{"formula": "monoclinic hafnium oxide", "case": "N_O–Ba_Hf complex", "xc": "HSE", "remark": "the host may rearrange around Ba_Hf–N_O(+3); the host may rearrange around Ba_Hf(0); the host may rearrange around N_O(+3)", "binding energy (positive if they attract) (Ba_Hf(0) + N_O(+3) → Ba_Hf–N_O(+3)) [eV]": 3.14}